Computed values

According to r²SCAN, V5Pt4Pd (P4/mmm) has a lattice constant a of 2.683 Å and a lattice constant c of 19.46 Å. According to r²SCAN, M-type LuTaO4 (C2/c) has a theoretical band gap of 4.55 eV. At the PBEsol+D3(BJ) level, BaAgIn6 (P4/mmm) shows a density of states within about 0.4 eV of the Fermi level of 0.337 states/eV per atom. At the r²SCAN+D3(BJ) level, a 2D sheet of NaTaOCl4 (C2/m) (2 layers) (remark: doubtful: the cells may differ in a second way, such as a distortion that only some of them made, so their differences needn't come from the stated change) shows a cleavage energy of 0.11 J/m2. At the HSE level, a (1 1 1) slab of Ni6In2N (Fm-3m) (17.3 Å film) shows a density of states within about 0.2 eV of the Fermi level of 0.382 states/eV per atom. At the LDA level, a (1 0 1) slab of V8Sn (I4/mmm) (5.8 Å film) shows a theoretical band gap of 0.00 eV. At the HSE level, radium replacing rubidium (Ra_Rb) in α-rubidium azide (I4/mcm) (1 in 8) (remark: doubtful: it includes the strain energy of another functional's geometry) shows a substitution energy of 1.18 eV. At the GGA-PBEsol level, the (100) surface of Ag3AsSe4 (Pmn21) (11.9 Å film) shows a theoretical band gap of 0.36 eV. At the rSCAN level, Ca3MgF8 (Pm-3m) (remark: doubtful: it includes the strain energy of another functional's geometry) shows an energy of mixing from CaF2 and MgF2 in the Fm-3m structure of 31.33 meV/atom. At the HSE level, ordered Hf0.75Zr0.25C (P4/mmm) (remark: doubtful: it includes the strain energy of another functional's geometry) shows a formation energy of -1.05 eV/atom. At the MACE-MPA-0+D3(BJ) (machine-learned potential) level, ordered WSe1.25Te0.75 (P3m1) shows an elastic constant C44 of 13.34 GPa and a Poisson's ratio (Hill average) of 0.268. According to GGA-PBEsol, Ba8Sb3AsH4 (I4mm) has a hole mass (harmonic mean over directions) of 0.284 m_e and an energy of mixing from Ba2SbH and Ba2AsH in the P4/nmm structure of 5.286 meV/atom.